{"compound": "polar orthorhombic (Pca21) Hf0.5Zr0.5O2 with Ga on 6.25% of the cation sites and Ta on 6.25% of the cation sites", "system": "stress-free, one quasi-random Hf14Zr14Ga2Ta2O64 cell, uniform polarization reversal with oxygen crossing the cation planes, through Pbcm", "method": "r2SCAN+rVV10", "remark": "this method missed its lab check; real films switch at far lower fields", "intrinsic coercive field from the path's steepest slope (forward) [MV/cm]": 14.2, "intrinsic coercive field from the path's steepest slope (backward) [MV/cm]": 13.4}
{"compound": "Pca2_1 Hf₀.₅Zr₀.₅O₂:(Al,Y) with 3.12% Al and 3.12% Y on the cation sublattice and 1.56% charge-compensating V_O on the O sublattice", "system": "stress-free boundary conditions, one quasirandom Hf₁₅Zr₁₅AlYO₆₃ simulation cell, whole-cell polarization switching that swaps polar and spacer layers", "method": "r2SCAN+rVV10", "remark": "this method missed its lab check; another path to the same state is lower; real films switch at far lower fields", "intrinsic coercive field from the path's steepest slope (forward) [MV/cm]": 16.6, "intrinsic coercive field from the path's steepest slope (backward) [MV/cm]": 11.0}
{"compound": "silicon-doped HfO₂ in the polar Pca2_1 phase, Si on 6.25% of cation sites", "system": "Hf₃₀Si₂O₆₄ SQS (one configuration), (111) film strained biaxially by -2%, collective polarization reversal with role reversal of polar and spacer layers", "method": "DFT-r2SCAN", "remark": "the same calculation in r2SCAN+rVV10 missed its lab check; another path to the same state is lower; real films switch at far lower fields", "intrinsic coercive field from the path's steepest slope (forward) [MV/cm]": 5.0, "intrinsic coercive field from the path's steepest slope (backward) [MV/cm]": 5.0}
{"compound": "cerium-doped Hf₀.₅Zr₀.₅O₂ in the polar Pca2_1 phase, Ce on 18.8% of cation sites", "system": "stress-free boundary conditions, one quasirandom Hf₁₃Zr₁₃Ce₆O₆₄ simulation cell, whole-cell polarization switching that swaps polar and spacer layers", "method": "DFT-r2SCAN", "remark": "the same calculation in r2SCAN+rVV10 missed its lab check; real films switch at far lower fields", "intrinsic coercive field from the path's steepest slope (forward) [MV/cm]": 6.9, "intrinsic coercive field from the path's steepest slope (backward) [MV/cm]": 7.3}
{"compound": "polar orthorhombic (Pca21) HfO₂ with Mg on 3.12% of the cation sites and compensating vacancies on 1.56% of the O sites", "system": "ε = +2% (biaxial), (111) film, Hf₃₁MgO₆₃ SQS supercell, uniform P reversal, oxygen moving across the cation planes via a Pbcm structure", "method": "DFT-r2SCAN", "remark": "the same calculation in r2SCAN+rVV10 missed its lab check; real films switch at far lower fields", "intrinsic coercive field from the path's steepest slope (forward) [MV/cm]": 19.3, "intrinsic coercive field from the path's steepest slope (backward) [MV/cm]": 18.5}
{"compound": "wurtzite AlN doped with 16.7% Lu on the cation sites", "system": "(0001) film, +3% biaxial strain, Al₄₀Lu₈N₄₈ SQS cell, homogeneous polarization switching via the h-BN-like structure", "method": "DFT-PBEsol", "remark": "the same calculation in r2SCAN+rVV10 missed its lab check; real films switch at far lower fields", "intrinsic coercive field from the path's steepest slope (forward) [MV/cm]": 17.3, "intrinsic coercive field from the path's steepest slope (backward) [MV/cm]": 17.3}
{"compound": "polar orthorhombic (Pca21) HfO₂ with Lu on 6.25% of the cation sites and compensating vacancies on 1.56% of the O sites", "system": "stress-free boundary conditions, one quasirandom Hf₃₀Lu₂O₆₃ simulation cell, whole-cell polarization switching that swaps polar and spacer layers", "method": "DFT-r2SCAN", "remark": "the same calculation in r2SCAN+rVV10 missed its lab check; another path to the same state is lower; real films switch at far lower fields", "intrinsic coercive field from the path's steepest slope (forward) [MV/cm]": 14.6, "intrinsic coercive field from the path's steepest slope (backward) [MV/cm]": 12.9}
{"compound": "polar orthorhombic ZrO₂ (space group Pca2_1) with 12.5% of the cations replaced by Al and 12.5% by Ta", "system": "stress-free boundary conditions, one quasirandom Zr₂₄Al₄Ta₄O₆₄ simulation cell, whole-cell polarization switching that swaps polar and spacer layers", "method": "r2SCAN+rVV10", "remark": "this method missed its lab check; real films switch at far lower fields", "intrinsic coercive field from the path's steepest slope (forward) [MV/cm]": 5.0, "intrinsic coercive field from the path's steepest slope (backward) [MV/cm]": 5.5}